Computed values

Crystal & Space group & Case & Functional & Remark & Result \\
\hline
NbAl3 & I4/mmm, #139 & vacancy-mediated migration of rhenium, Re substituting for Al together with an Al vacancy as the initial state, whose lowest-energy solute-vacancy complex places Re on an Nb site & PBEsol on r²SCAN geometries & not checked against measurements; an upper bound; activation energies built on it missed their lab check & migration barrier within the (001) plane 1.46 eV; upper bound on the migration barrier for three-dimensional diffusion 1.89 eV; highest transition-state energy among the impurity hops, referenced to the ground-state impurity–vacancy complex 1.37 eV \\
diffusion of the pair of substitutional Co and a vacancy on Si sites along the (114)[1-10] symmetric tilt grain boundary in C11b MoSi2 & - & - & DFT (PBEsol) & not checked against measurements & energy barrier to migration along [1-10] 2.05 eV; minimum migration barrier over directions, relative to the bulk value 1.48 eV \\
TaN & P-62m & Zn migration by the vacancy mechanism, on Ta's site, paired with a vacancy of Ta & PBEsol on r²SCAN geometries & not checked against measurements; activation energies built on it missed their lab check & migration barrier within the (001) plane 4.22 eV; upper bound on the migration barrier for three-dimensional diffusion 4.99 eV; highest transition-state energy among the impurity hops, referenced to the ground-state impurity–vacancy complex 4.22 eV \\
PtAl2 & Fm-3m, #225 & vacancy-mediated migration of rhodium, occupying the Al lattice site, associated with a missing Al atom & RPBE on r²SCAN geometries & not checked against measurements; activation energies built on it missed their lab check & 3D migration barrier 1.98 eV; highest transition-state energy among the impurity hops, referenced to the ground-state impurity–vacancy complex 1.98 eV \\
CuAu-I ordered InGaAs2 & P-4m2, #115 & Br_i diffusion, an ordered alloy, path: the lowest for long-range travel within one plane, charge +1 & DFT (PBEsol) & not checked against measurements & E_mig 1.14 eV \\
MoP & P-6m2, #187 & vacancy-mediated migration of platinum, occupying the P lattice site, associated with a missing P atom & PBEsol on r²SCAN geometries & not checked against measurements; activation energies built on it missed their lab check & migration barrier within the (001) plane 1.71 eV; upper bound on the migration barrier for three-dimensional diffusion 3.92 eV; highest transition-state energy among the impurity hops, referenced to the ground-state impurity–vacancy complex 1.44 eV \\
diffusion of the pair of substitutional B and a vacancy on Si sites in bulk MnP-type NiSi & - & - & DFT (PBEsol) & not checked against measurements & E_mig 0.92 eV \\
zinc-blende GaP & F-43m & Ar migration by the interstitial mechanism, path: the lowest for long-range travel, charge 0 & hybrid DFT (HSE06) & not checked against measurements & E_mig 0.87 eV; migration volume ΔV_m = ∂E_m/∂P 3.1 Å³; strain derivative of the migration barrier for biaxial strain in the (001) plane (tensile positive), minimum over orientations -25 meV/%; strain derivative of the migration barrier for biaxial strain in the (001) plane (tensile positive), maximum over orientations -17 meV/%; minimum strain derivative of the migration barrier over orientations, uniaxial stress along [110] (tensile strain positive) -65 meV/%; maximum strain derivative of the migration barrier over orientations, uniaxial stress along [110] (tensile strain positive) 48 meV/% \\
Hf & P6_3/mmc, #194 & vacancy-mediated migration of gallium, occupying the Hf lattice site, associated with a missing Hf atom & PBEsol on r²SCAN geometries & not checked against measurements & migration barrier within the (001) plane 0.81 eV; upper bound on the migration barrier for three-dimensional diffusion 0.97 eV; highest transition-state energy among the impurity hops, referenced to the ground-state impurity–vacancy complex 0.81 eV; impurity–vacancy binding energy (positive if attractive) 0.03 eV \\
TiSi & Pnma, #62 & vacancy-mediated migration of osmium, on the Ti site, paired with a V_Ti, axes b < c < a & DFT (r2SCAN) & not checked against measurements; activation energies built on it missed their lab check & activation energy for migration in the [010] direction 3.33 eV; upper bound on the migration barrier for three-dimensional diffusion 3.80 eV; highest transition-state energy among the impurity hops, referenced to the ground-state impurity–vacancy complex 2.91 eV \\
ZrB2 & P6/mmm, #191 & Cr_i diffusion & RPBE on r²SCAN geometries & not checked against measurements & 3D migration barrier 1.36 eV; energy cost of the true interstitial over the most stable form, where it replaces a host atom on its site 0.41 eV; migration barrier for purely interstitial diffusion, without occupying a host lattice site 0.96 eV \\
θ-Al2O3 & C2/m, #12 & Ca_i diffusion, path: the lowest for long-range travel along one line, charge +2 & hybrid DFT (HSE06) & not checked against measurements & E_mig 0.84 eV; migration volume ΔV_m = ∂E_m/∂P 3.3 Å³; dE_m/dε for in-plane biaxial strain, (001) plane (ε > 0 in tension) -177 meV/%; strain derivative of the migration barrier for uniaxial stress along [100] (tensile strain positive) -138 meV/% \\